Simulation summary

DFT (r2SCAN) run on cubic CdZn3S4 (P-43m, #215), temperature: 300, carriers: holes, doping: 19 finished: mobility of holes at 300 K by AMSET along the second-best axis = 20 cm²/(V s), share of polar phonons in the pure crystal's scattering of holes at 300 K = 91 %, rate at which polar phonons scatter holes in the pure crystal at 300 K = 79.8 per ps, mobility with 10¹⁹ holes per cm³ at 300 K by AMSET = 20 cm²/(V s), conductivity with 10¹⁹ holes per cm³ at 300 K by AMSET = 32 S/cm, peak power factor with holes at 300 K by AMSET along the best axis = 30.0 μW/(cm K²)
DFT (r2SCAN) run on hexagonal NaBeAs (P6_3/mmc, #194) finished: density = 3.17 g/cm³, energy above competing phases = -112 meV/atom, cohesive energy = 3.12 eV/atom [experiment: density = 3.16 g/cm³ (Ni2In type, directly measured density)]
DFT (r2SCAN) run on monoclinic SrP2O6 (P2_1/c, #14) finished: lattice thermal conductivity in its best direction at 300 K by the Boltzmann equation in r2SCAN = 2.72 W/(m K)
Boltzmann equation in r2SCAN+rVV10 run on HgCd4Te5 (R3m) finished: share of the lattice thermal conductivity that is tunnelling between modes in r2SCAN with dispersion forces at 300 K = 8.50 %, ratio of the best direction's lattice thermal conductivity to the worst's at 300 K by the Boltzmann equation in r2SCAN = 1.48, lattice thermal conductivity in its worst direction at 300 K by the Boltzmann equation in r2SCAN = 0.99 W/(m K), mean width of the phonons, as a share of their frequency, in r2SCAN with dispersion forces at 300 K = 4.7 %, mean lattice thermal conductivity at 300 K by the Boltzmann equation in r2SCAN = 1.30 W/(m K)